Calculated properties

## Li₂C₃ (lithium carbide) [C2/m, monoclinic], on the lattice of Li2N3
PBE+D3(BJ) results
density of states within about 0.2 eV of the Fermi level: 0.195 states/eV per atom

## copper scandium oxide (CuScO₂) [P4/mmm, tetragonal]
DFT (PBE) results
density of states within about 0.2 eV of the Fermi level: 0.311 states/eV per atom
mean Fermi velocity: 5.050 10⁵ m/s

## Pd2Co2GeSi [P-6m2]
BLYP results
remark: not the ground state
density of states within about 0.2 eV of the Fermi level: 0.765 states/eV per atom
spin polarisation near the Fermi level: -26.39 %
largest spin moment on one atom: 0.780 μB

## intermetallic Li₂CdPb [Fm-3m, cubic]
DFT-LDA results
density of states within about 0.2 eV of the Fermi level: 0.304 states/eV per atom
mean Fermi velocity: 10.99 10⁵ m/s
shear modulus (Hill average): 25.28 GPa
Young's modulus (Hill average): 64.09 GPa
elastic constant C11: 61.01 GPa
elastic constant C12: 38.42 GPa